Calculated properties

[harmonic transition-state theory on RPBE//rev-vdW-DF2] step in which adsorbed Ir(CH2CHCH2)(CO)3 and adsorbed O react to give adsorbed Ir(CO)3 and adsorbed CH2CH(CH2)O on Ir(100) (remark: no saddle was found on the path): log10 of the forward rate constant in s⁻¹ (200 °C, per site at unit coverages) = -9.4, log10 of the forward rate constant in s⁻¹ (300 °C, per site at unit coverages) = -5.2, log10 of the forward rate constant in s⁻¹ (400 °C, per site at unit coverages) = -2.1, log10 of the backward rate constant in s⁻¹ (300 °C, per site at unit coverages) = -7.0
[TASK] O-deficient site (V_O) with added S close to the a-Al2O3/a-InGaZn4O7 interface, 0.2 Å from interface 1 on the amorphous Al2O3 side (remark: one site in one model; a metastable level in HSE06; the passivant doesn't stay bonded at the defect; includes a wider rearrangement of the stack; the same calculation in HSE06 missed its lab check): transition level above valence band of amorphous InGaZn4O7 (+6/+4) = 0.91 eV
[r2SCAN on HSE06 geometries] HfO2 in Pca21, C on O's site next to Ti on Hf's site, charge -1, spin 1/2, on the O site with 3 Hf at a mean 2.10 Å, about C1 symmetry, nucleus: O with 2 Hf at 2.02 to 2.12 Å and 1 Ti at 2.10 Å, 2.66 Å from the atom with the most spin (remark: this charge is never the stable one; the electron may be partly the host's own): quadrupole coupling eQVzz/h of ¹⁷O = 1.74 MHz, net spin on the atom (in its Voronoi cell) = 0.039 electrons
[RPBE] tantalum at a Σ5 (001) twist grain boundary in face-centered cubic copper, 1.56 at/nm² of solute (remark: the same calculation in r2SCAN missed its lab check): segregation energy from its most stable site in bulk Cu (negative if bound) (most stable site) = -0.35 eV